DFT results

* cubic carbon (Fd-3m, cubic), N on an interstitial site at the 90° Lomer dislocation, Burgers vector 1/2⟨110⟩, line along ⟨110⟩, glide plane (001), core structure: 5/7 ring, one defect per 10.1 Å of line: r²SCAN (remark: the crystal between the cell's cores is strongly sheared) nearest-neighbour distance of N in the bulk, charge state 0 1.27 Å, Löwdin atomic charge on N in the bulk (q = 0) -0.24 e, m_Hirshfeld(N) in the bulk, q = 0 0.06 μ_B, relaxation volume Ω_rel in the bulk for charge state 0 10.1 Å³